DFT results

interstitial H near SiO2 on the (0001) and (000-1) faces of 4H-SiC, 1.0 Å into the 4H-SiC from interface 1, the Si face, (0001), of 4H-SiC against SiO2, bonded to 1 C + 1 Si at charge +1, bonded to 3 Si at charge -1; HSE (remark: one site in one model; a metastable level; its depth differs with its charge; this method missed its lab check); (0/-1) charge transition level above the VBM of 4H-SiC: 1.26 eV; depth of the 0/-1 charge transition level below the conduction band edge of 4H-SiC: 1.87 eV; ε(0/-1) − E_VBM, a-SiO2: 3.44 eV; trap level (0/-1) below EC of a-SiO2: 4.04 eV